Simulation summary

When CuAu-ordered Ga0.5Al0.5As(112) is calculated with DFT-r2SCAN (remark: on (112), with the saddle 0.44 eV below the gas), the Ea(NH3(g) dissociative adsorption, r2SCAN) is 0.00 eV. We ran r2SCAN, with faces that a learned potential relaxed and DFT didn't on Mn4NiBi4 intermetallic (P4/mcc) and found that its 5 nm particle formation energy from slabs optimized with a machine learning potential rather than DFT is 0.074 eV/atom. When the barium indium selenide BaIn2Se2 (R-3m) is calculated with r2SCAN+rVV10, the G is 19 GPa and the tensile modulus is 49 GPa. When Sr3SiO5 (P4/ncc) (wavelength: 405) is calculated with HSE06 with independent particles, at 405 nm, the index of refraction at λ = 405 nm (HSE06, if hν is below the direct bandgap) is 1.78 and the HSE06 birefringence at 405 nm (if below the direct band gap) is 0.006. When Bi5Cl4I4La3O8 (Pmm2) is calculated with DFT-HSE06, the theoretical minimum direct band gap is 3.07 eV. We ran DFT-r2SCAN on the titanium tantalum tungsten nitride Ti4TaW5N10 (Cm) and found that its compression modulus is 357 GPa. When Be2SiS4 (I-4) is calculated with r2SCAN+rVV10, the mass per unit volume is 2.47 g/cm3, the energy relative to competing phases is 44 meV per atom and the cohesive energy is 4.54 eV/atom. When a neutral O vacancy defect (Vac_O) in Al8Cu6LaO24Tl (Pm-3) is calculated with DFT-r2SCAN, the change in net magnetic moment per vacancy is 0.00 Bohr magnetons.